At the r2SCAN+rVV10 level, C₁₂H₁₄N₄NiO₆ (P-1, #2) shows an electron effective mass m* of 1.80 mₑ. At the r2SCAN meta-GGA level, CaMg₄Au₅ (P4/mmm, #123) shows a ⟨q_Bader⟩(Ca) of 1.38 e, a ⟨q_Bader⟩(Mg) of 1.62 e and a ⟨q_Bader⟩(Au) of -1.57 e. According to r2SCAN meta-GGA, Eu₂Ta₂O₇ (Cmcm, #63) has a formation energy per atom of -3.3 eV per atom. At the r2SCAN+rVV10 level, Li₂HgSnSe₄ (I-42m, #121) shows a Se-site V_zz of 29.0 ×10²¹ V/m² and a η of the EFG at Se of 1. At the r2SCAN+rVV10 level, Cs₂KBi (P6₃/mmc, #194) shows a volume of 52 Å3/atom. According to HSE06 hybrid DFT, RuRhCuGe (F-43m, #216) has a theoretical E_gap of 0.0 eV. At the r2SCAN meta-GGA level, ordered Mg₁.₅Zn₀.₅Ga (Cmmm, #65) shows an optical absorption per unit volume of a small spherical particle in water between 400 and 700 nm of 8.6 μm²/μm³ and an optical absorption per unit volume of a small spherical particle in water between 700 and 1350 nm of 1.6 μm²/μm³. According to r2SCAN meta-GGA, MgGaRhO₄ (P4₁22, #91) has an incompressibility of 186 GPa. At the r2SCAN meta-GGA level, PdPtAg2 (P63/mmc) shows a Fermi-level density of states g(E_F) in the presence of SOC of 0.45 per eV per atom. At the r2SCAN meta-GGA level, Ca₂Ir₃Sn (R-3m, #166) shows a N_3d(E_F) of Ca in states/(eV·Ca atom) of 0.15, a N_5d(E_F) of Ir in states/(eV·Ir atom) of 0.99, a N_5s(E_F) of Sn in states/(eV·Sn atom) of 0.088 and a N_5p(E_F) of Sn in states/(eV·Sn atom) of 0.29. At the r2SCAN meta-GGA level, TiTa₂Ru₅B₂ (P4/mbm, #127) shows an intraband plasma frequency of 2.58 eV, a root mean square (RMS) electron velocity on the Fermi surface of 3.83 ×10⁵ m/s, a λ × ρ_0 of 31.0 ×10⁻¹⁶ Ω m², a minimum plasma energy ħω_p of 1.52 eV, a highest plasma frequency ω_p in any direction of 3.92 eV and a resistivity–mean free path product along the best axis of 15.2 ×10⁻¹⁶ Ω m². According to r2SCAN+rVV10 shifted to the HSE06 gap, CsSi₃As₃ (Pbam, #55) has a theoretical onset–gap separation (E_onset − E_gap) of 0.09 eV, a direct optical absorption onset E_onset at 10 μm⁻¹ of 2.56 eV, a direct optical absorption coefficient α at λ = 589 nm of 1.5 per μm and an ideal solar cell efficiency for a 0.5 μm thick absorber with direct absorption only of 21.2 %. At the r2SCAN meta-GGA level, YAuAl₃ (Pnma, #62) shows an Y-site V_zz of 4.01 ×10²¹ V/m² and a η of the EFG at Y of 0.36. According to r2SCAN+rVV10, brucite Mg(OH)₂ has a VB1–VB2 splitting of 0.00 eV. According to GW (G₀W₀@r2SCAN), MgV2O5 (Cmcm) has a theoretical smallest direct gap of 3.53 eV, a theoretical band gap in the presence of spin-orbit coupling of 3.51 eV, a quasiparticle renormalization factor Z at the VBM of 0.71 and a quasiparticle weight at the conduction band minimum of 0.72. According to r2SCAN meta-GGA, HfCuAl (Imm2, #44) has an imaginary part of the dielectric constant due to interband transitions at 3 eV of 11 and an imaginary part of the dielectric constant due to interband transitions at 5 eV of 12. According to r2SCAN meta-GGA, Rb₃TlPu₂O₉ (P-3m1, #164) has a net magnetization of 0.0 μ_B/atom. According to r2SCAN meta-GGA, Sr16Ru15O48 (P-1) has a shear modulus of elasticity of 77.9 GPa, a Young's modulus (Y) of 203 GPa, a Poisson ratio of 0.30, a calculated density of 6.31 g/cm³, a bulk modulus of 169 GPa and a universal anisotropy index A^U of 0.08. According to r2SCAN meta-GGA, GaSbO₃ (Cc, #9) has a Sb quadrupolar coupling magnitude of 458 MHz and a highest-frequency Sb NQR line of 137 MHz. At the r2SCAN meta-GGA level, Ti₆VRu₅ (Immm, #71) shows a V-site V_zz of 0.26 ×10²¹ V/m², a η of the EFG at V of 0.38, a V quadrupolar coupling magnitude of 0.329 MHz and a highest-frequency V NQR line of 0.070 MHz. According to r2SCAN meta-GGA, V10Fe (C2/m) has an intraband plasma frequency of 4.26 eV, a root mean square (RMS) electron velocity on the Fermi surface of 2.85 ×10⁵ m/s, a λ × ρ_0 of 8.73 ×10⁻¹⁶ Ω m², a minimum plasma energy ħω_p of 4.01 eV, a highest plasma frequency ω_p in any direction of 4.49 eV and a resistivity–mean free path product along the best axis of 7.77 ×10⁻¹⁶ Ω m². According to r2SCAN meta-GGA, La₂CuGe₃ (Pmm2, #25) has a (ρλ)_max (worst transport axis) of 26.0 ×10⁻¹⁶ Ω m² and a degree of transport spin polarisation of 8 %. According to r2SCAN meta-GGA, Pd2AgGa2 (P4/mbm) has an optical absorption per unit volume of a small spherical particle in water between 400 and 700 nm of 18 μm²/μm³ and an optical absorption per unit volume of a small spherical particle in water between 700 and 1350 nm of 8.0 μm²/μm³. According to r2SCAN meta-GGA, Ac₂AgIrO₈ (P-1, #2) has a ⟨q_Bader⟩(Ag) of 1.10 e, a ⟨q_Bader⟩(Ac) of 2.35 e, a ⟨q_Bader⟩(Ir) of 2.37 e and a ⟨q_Bader⟩(O) of -1.02 e.